Calculated properties

Calculations on the reaction CH3OH* → CH3O* + H* on Ru(0001) precovered with 1.3 hfac per nm² (1.59 nm² cell, hfac: hexafluoroacetylacetonate) with RPBE//rev-vdW-DF2 (remark: the barrier may be too high, as the path starts above the reactants' lowest state; the clean surface's cell may differ in width) yield an energy of the transition state less that on the clean surface, both relative to the gas of 0.00 eV.

Calculations on the gas-phase dissociative electron attachment e⁻ + TaEtCl3 → TaCl3⁻ + C2H5 with CCSD(T)//ωB97X-D3(BJ) (remark: not checked against measurements; a ground state's spin is unsure) yield a thermochemical threshold energy at 0 K of 1.35 eV.

With RPBE on rescaled r2SCAN geometries, we obtain for a single O atom inserted into amorphous Cu50Zr50 (single-cell value without ZPE, topmost saddle of the optimal percolation path, neighbors Zr (1.98 Å), Zr (2.03 Å), Zr (2.05 Å)) (remark: not checked against measurements; for H in metallic glasses such barriers are mostly above the measured ones; a learned potential made the glass) an activation energy of permeation (per atom, from triplet O2 gas) of -3.27 eV.

Calculations on N on the O site next to Sn on the Ga site (NO–SnGa) in beta-Ga2O3 [C2/m] (lowest formation energy configuration for each q) with DFT-HSE06 (remark: the supercell may bias an open shell's anisotropy; not checked against measurements) yield a change in formation energy at a hydrostatic volume change of -1.5% (charge +1, Fermi level at the valence band top) of 142 meV, a change in formation energy at a hydrostatic volume change of +1.5% (charge +1, Fermi level at the valence band top) of -139 meV, a change in formation energy at -2% biaxial strain in the (001) plane (charge +1, Fermi level at the valence band top) of 330 meV, a change in formation energy at +2% biaxial strain in the (001) plane (charge +1, Fermi level at the valence band top) of -242 meV, a change in formation energy at -1% strain under uniaxial stress along [100] (charge +1, Fermi level at the valence band top) of 36 meV and a change in formation energy at +1% strain under uniaxial stress along [100] (charge +1, Fermi level at the valence band top) of -35 meV.

Calculations on Al on the Hf site next to the H interstitial (Al_Hf–H_i) in ordered Hf0.5Zr0.5O2 [Pc] (polar orthorhombic phase, Hf and Zr in alternate (001) planes, charge -1, spin 1/2, about C1 symmetry, nucleus: Zr with 7 O at 2.06 to 2.48 Å, with the most spin) with PBEsol on HSE06 geometries (remark: this charge is never the stable one) yield a net spin on the atom (in its Voronoi cell) of 0.354 electrons.

With r2SCAN on HSE06 geometries, we obtain for N on the O site next to P on the Si site (NO–PSi) in ZrSiO4 [I41/amd] (charge +1, spin 1/2, about Cs symmetry, nucleus: Si with 4 O at 1.62 to 1.63 Å, 3.55 Å from the atom with the most spin, mean of 2 alike) a net spin on the atom (in its Voronoi cell) of 0.000 electrons.

Calculations on HfO2 + 6.25 at.% Al + 6.25 at.% P (cation basis), orthorhombic Pbca, antipolar (unstressed, disorder represented by a single Hf28Al2P2O64 quasirandom cell) with DFT (LDA) (remark: not checked against measurements) yield a shortest edge of the pseudocubic cell of 4.952 Å, a middle edge of the pseudocubic cell of 5.010 Å and a longest edge of the pseudocubic cell of 5.109 Å.

With DFT-HSE06, we obtain for a substitutional Ga impurity next to a substitutional Ga impurity (GaGe–GaGe) in alpha-Ge (spin-polarized, total moment 1 μB at charge state -1 and 0 μB at charge state -2) (remark: the pair isn't bound at some charges; such values missed their lab check) an effective phonon energy (charge -1, along the -1/-2 configuration coordinate) of 15 meV, a relaxation energy (charge -2, from the geometry of charge -1) of 0.15 eV, a Huang Rhys factor (charge -2, from the geometry of charge -1) of 7.5, an effective phonon energy (charge -2, along the -1/-2 configuration coordinate) of 20 meV and an emission width at 0 K (electron capture at charge -1) of 0.13 eV.

Calculations on a V_O–NH complex near the m-HfO2(001)/a-SiO2 interface (z = 6.2 Å into amorphous SiO2, with z = 0 at interface 1) with TASK (remark: one site in one model; shallow levels aren't counted) yield a stable charge with the Fermi level at the VBM of monoclinic HfO2 of 1 e and a stable charge with the Fermi level at the CBM of monoclinic HfO2 of 0.00 e.

Calculations on a surface Si atom (bonded to 3 Co and 2 Si, and to Br and Ti of the adsorbate; 0.1 Å below the adsorbate-free surface's top heavy atom) beside reacted TiBr4 (split into Br3Ti (on Co and Si) and Br (on Co and Si)) on pristine CoSi2(111) terminated by a complete Si–Co–Si triple layer (at a coverage of 0.91/nm²) with PBEsol ΔSCF on r2SCAN+rVV10 geometries (remark: its lab check passed, but had no case like this; other products may be lower) yield a core-level Si 2p3/2 binding energy (from the Fermi level, calibrated to one measured line) of 99.63 eV and a core-level Si 2p3/2 binding-energy shift (relative to the substrate's own line) of 0.05 eV.

Calculations on the gas-phase protolysis ScCp3 + CH3OH → Sc(CH3O)Cp2 + CpH with PW6B95-D3(BJ)//ωB97X-D3(BJ) (remark: the same calculation in ωB97M-V missed its lab check on activation energies) yield an activation enthalpy at 298 K (from separated reactants, singlet path) of -17.1 kJ/mol.

Calculations on Hf(HF)(NH)F3(ads) → Hf(NH)F3(ads) + HF(ads) on mixed-terminated (Hf/N) HfN(100) with harmonic transition-state theory on RPBE//rev-vdW-DF2 (remark: freeing the products takes more than this barrier; a reactant or product has no intact minimum) yield a log10 of the forward rate constant in s⁻¹ (200 °C) of 10.5, a log10 of the forward rate constant in s⁻¹ (300 °C) of 10.9 and a log10 of the forward rate constant in s⁻¹ (400 °C) of 11.2.

With PBEsol on HSE06 geometries, we obtain for Cu on Si's site in 3C-SiC [F-43m] (3C polytype, charge -1, spin 1, about C3v symmetry, nucleus: Si with 4 C at 1.86 to 1.90 Å, 3.06 Å from the atom with the most spin, mean of 6 alike) a net spin on the atom (in its Voronoi cell) of 0.017 electrons.

With LAK ΔSCF on r2SCAN geometries, we obtain for an O atom (of a hydroxyl; neighbours Ga at 1.92 Å (which has 4 O), Zn at 2.21 Å (3 O), In at 2.23 Å (6 O); H at 1.007 Å; 1.01 Å from the defect) at interstitial H (charge -1; as a hydroxyl; nearest metals Ga at 2.3 Å, Zn at 2.6 Å, In at 2.7 Å, Ga at 2.8 Å and In at 2.8 Å) in amorphous In-Ga-Zn oxide (In:Ga:Zn = 3:1:2) (remark: a learned potential made the glass; it may ionize in a larger cell; metals trap two of the electrons, and in HSE06 such forms are almost never as stable as charge +1; without the cell's charged background, about 0.2 eV higher per unit of positive charge) a core-level O 1s binding-energy shift (relative to its element's mean in the defect-free film) of 1.87 eV.

Calculations on an O vacancy near the interface of SiO2 on Si0.25Ge0.75(001) at its own lattice constant (at a depth of 1.5 Å in amorphous SiO2 from interface 1, 2-fold coordinated by Si) with TASK (remark: one site in one model; one charge is only metastable; not converged with the cell's size; the same calculation in HSE06 missed its lab check) yield a transition level above valence band of Si0.25Ge0.75 (+2/+1) of -0.72 eV and a transition level above valence band of Si0.25Ge0.75 (+2/0) of -1.56 eV.

With DFT-r2SCAN, we obtain for Ge on the Al site next to Zn on the Al site (GeAl–ZnAl) in sapphire (Al2O3) (lowest formation energy configuration for each q) (remark: not checked against measurements) a relaxation volume (charge 0) of 6.2 Å³, a slope of the formation energy with tensile biaxial strain in the (001) plane (charge 0) of -177 meV/% and a slope of the formation energy with tensile strain under uniaxial stress along [100] (charge 0) of -62 meV/%.

With r2SCAN+rVV10//rev-vdW-DF2, we obtain for the decomposition of SiHCl3* to SiCl3* + H* over silicon-terminated Mo3Si(110) with preadsorbed carbon (8.9 atoms/nm²) (surface cell area 1.35 nm²) (remark: the same calculation in rev-vdW-DF2 missed its lab check on clean surfaces' barriers; the surface itself rearranges; may include a further rebuilding of the surface; it binds differently on the clean surface; the clean surface's value is doubtful) an energy of the transition state less that on the clean surface, both relative to the gas of 0.70 eV.

Calculations on Mn on the Si site (MnSi) in zinc-blende Si0.5Ge0.5 (an ordered alloy, charge +1, spin 1, about Td symmetry, nucleus: Mn with 4 Ge at 2.51 Å, part of the defect and with the most spin) with PBEsol on HSE06 geometries (remark: transition-metal guests' couplings missed their lab check; may be spin-contaminated; the orbital term is left out, and may be large) yield an isotropic ⁵⁵Mn hyperfine coupling a of -53.8 MHz and an axial ⁵⁵Mn hyperfine coupling b (A∥ = a + 2b) of 0.00 MHz.

Calculations on the pre-reaction complex of the gas-phase ligand exchange ScBr3 + Ga(CH3)3 → Sc(CH3)Br2 + Ga(CH3)2Br (multiplicity: singlet) with ωB97X-D3(BJ) yield an entropy at 298 K and 1 bar relative to the separated reactants of -149.9 J/(mol K) and a total Hirshfeld charge on the first reactant's atoms of -0.31 e.

With DFT-r2SCAN, we obtain for diamond (Fd-3m) with As on 0.781% of the C sites (1.4×10²¹ cm⁻³) (periodic array of neutral dopants, at the undoped r2SCAN lattice, no spin-orbit coupling) (remark: not checked against measurements) a dopant scattering potential for electrons (rms matrix element times cell volume, between states 0.88 Å⁻¹ apart and 0.00 eV from the band edge) of 52 eV Å³.

Calculations on Cd on the Ga site next to a native Ga interstitial (Cd_Ga–Ga_i) in wurtzite GaN [P63mc] (charge +1, spin 1/2, about Cs symmetry, nucleus: N with 4 Ga at 1.93 to 1.99 Å, 1.93 Å from the atom with the most spin) with PBEsol on HSE06 geometries (remark: this charge is never the stable one) yield an isotropic ¹⁴N hyperfine coupling a of 29.5 MHz, an axial ¹⁴N hyperfine coupling b (A∥ = a + 2b) of 3.71 MHz, a quadrupole coupling eQVzz/h of ¹⁴N of -1.33 MHz and a net spin on the atom (in its Voronoi cell) of 0.076 electrons.

Calculations on the gas-phase dissociation Te(NH2)(NEt2)⁺ → Te(NH2) + NEt2⁺ (rearranged) with ωB97M-V//ωB97X-D3(BJ) (remark: not checked against measurements; the ion is at best metastable) yield a dissociation energy at 0 K of -0.20 eV.

With rev-vdW-DF2, we obtain for SiH3CH3(ads) → CH3(ads) + SiH3(ads) on NiSi2(111) (Si termination, Ni precoverage 15.6 nm⁻²) (surface cell area 1.15 nm²) (remark: this method missed its lab check on clean surfaces' barriers; it binds differently on the clean surface) an energy of the transition state less that on the clean surface, both relative to the gas of -2.15 eV.

With HSE06 on r2SCAN geometries, we obtain for an H atom (neighbours Ga at 1.67 Å (which has 5 O), Zn at 1.75 Å (4 O); nearest O at 2.42 and 2.44 Å) at interstitial H (charge -1; as H on metal; nearest metals Ga at 1.7 Å, Zn at 1.8 Å, Ga at 2.2 Å, Zn at 3.0 Å and Ga at 3.1 Å) in amorphous Ga-Zn oxide (Ga:Zn = 2:1) (remark: such values missed their lab check, which had only other elements; a learned potential made the glass; usually not the lowest form at this charge) a quadrupole coupling C_Q of ²H of 0.083 MHz and a field-gradient asymmetry η of 0.23.